When Ge substituting for S (Ge(S)) in zincblende zinc sulfide (F4̄3m) (in the growth that favours it most, with chemical potentials relative to the elements of 0 eV for Ge and -1.97 eV for S) is calculated with r2SCAN with HSE06 band edges (remark: an unsure finite-size correction; not checked against measurements), the formation energy at the VBM for charge state +4 is 0.07 eV and the formation energy at the VBM for charge state +3 is 0.55 eV.